First-principles data

- Sb2Te3, sheet, +3% biaxial strain in its plane: PBEsol+D3(BJ) ionization energy 5.16 eV
- Mg2SnBr6, sheet: DFT-LDA ionization energy 6.69 eV
- GeSb2SeTe3, sheet: GGA-PBE (remark: doubtful) ionization energy 5.07 eV
- VReSe4, sheet: r²SCAN ionization energy 5.35 eV
- SnGeSc4Se4Te4, sheet: GGA-PBEsol (remark: doubtful) ionization energy 4.89 eV
- BiSbTe3, sheet, uniaxial strain of -1.5% in the sheet plane, transverse to the shortest primitive vector: GGA-PBEsol ionization energy 5.11 eV
- Al6Se5S, sheet, in-plane strain: +1%, biaxial: HSEsol ionization energy 6.48 eV
- Sb2Se3, sheet: GGA-PBE ionization energy 5.49 eV
- MoTe2, sheet: HSE ionization energy 5.23 eV
- PbSeO3, sheet, +1.5% biaxial strain in its plane: r2SCAN+SOC ionization energy 6.26 eV
- WTe2, sheet: HSE06@PBE ionization energy 4.86 eV
- HfSTe, sheet, in-plane strain: +3.6%, biaxial: GGA-PBEsol (remark: doubtful) ionization energy 4.72 eV